First-principles data

compound	system	functional	remark	segregation energy from a substitutional site in bulk Al3Sc (negative if bound) (most stable site) [eV]
copper substituting for aluminum at the coincidence interface of Al₃Sc(111) with two graphene layers	one solute atom per 0.87 nm², matched at 3:16 surface cells, rotated by 30°, graphene strained by 1.8% and 1.8%	r2SCAN+rVV10	not checked against measurements; an idealized interface, with no sites tried inside the graphene	0.45
Ta substituting for Sc at the Σ3 (112)[1-10] symmetric tilt grain boundary in L1_2 Al₃Sc	area per solute atom of 1.64 nm²	r2SCAN	not checked against measurements	-0.69